{"compound": "trigonal IrSn", "space_group": "P3̄m1", "system": "substitutional Ta impurity at the Sn site (TaSn), substitution level 1/18", "method": "HSE06", "substitution energy E_sub [eV]": -0.04}